Au5Ag2Al (Pbam), (100) facet, 8.4 Å slab by GGA-PBEsol -> surface energy 1.1 J/m²
Sc4BiSe3 (Fmmm) by HSE12 -> density of states within about 0.4 eV of the Fermi level 0.384 states/eV per atom
Mg2SeTe (Cm), As substituting for Se (site 2 of 2), 1 in 12 by DD-r2SCANH -> calculated gap between filled and empty levels 1.866 eV, net spin moment of the cell 1 μB, largest spin moment on one atom 0.459 μB
Cu2ZnSiTe2Se2 (P1) by HSE -> calculated band gap 1.2 eV
InAl3N4 (Cmmm), point defect Sc(In), 1/4 substitution by B3PW91 -> calculated widest gap near the Fermi level 4.846 eV, calculated gap between filled and empty levels 4.846 eV
LaRuFeP2 (I-4m2), point defect Zr(La), 1/5 substitution by r2SCAN+SOC -> density of states within about 0.4 eV of the Fermi level 0.527 states/eV per atom
TiZnIn2 (P4/mmm), Mn substituting for Ti, 25% Mn by HSE12s -> spin polarisation near the Fermi level 5.59 %, net spin moment of the cell 5.301 μB, largest spin moment on one atom 4.476 μB
Zr2Zn2GaAl, (11-20)-cut slab, around 8 angstroms thick, outermost aluminum swapped out for tin by GGA-PBEsol -> work function 4.6 eV